Formula, System, Method, Remark, Quadrupole coupling C_Q of ¹⁷O [MHz], Field-gradient asymmetry η
melt-quenched amorphous InGaZnO₄ (quench rate 3 K/ps), "O atom (bonded to 2 Ga and 2 Zn; 2.72 Å from the defect) at an O vacancy holding one H (charge -1; as H on metal; the missing O was bonded to 2 In, 1 Ga and 1 Zn; nearest metals Zn at 1.7 Å, Ga at 1.7 Å, In at 2.0 Å, In at 2.3 Å and Zn at 3.2 Å)", DFT (r2SCAN), "such values missed their lab check; a learned potential made the glass; it may ionize in a larger cell; metals trap two of the electrons, and in HSE06 such forms are almost never as stable as charge +1", 3.45, 0.77